First-principles data

Calculations on an ultrathin sheet of Ge2 Sb1 Sc1 Se5 [No. 156] (layer count 1) with DFT (LDA) (remark: doubtful) yield an electron affinity of 5.7 eV.

With DFT (LDA), we obtain for a (110) surface slab of cobalt monoaluminide (thickness of about 8 Å, with substitution of the outermost Al by Pt) a net magnetization of 0.6 μ_B/atom.

With PBEsol+D3, we obtain for ordered HgS0.5Se0.5 [No. 156] (remark: doubtful) a c44 of 8.61 GPa, a Voigt-Reuss-Hill Poisson ratio ν_VRH of 0.430, a longitudinal wave velocity of the polycrystalline aggregate of 3.030 km/s, a polycrystalline transverse sound velocity of 1.061 km/s and a θ_D from elastic constants of 119.8 K.

With r2SCAN+SOC, we obtain for the point defect B_i[0] in ordered Mg1.5Zn0.5In [No. 189] (36-atom simulation cell, with respect to the elemental phases) (remark: doubtful: it includes the strain energy of another functional's geometry) a defect formation energy of 1.6 eV.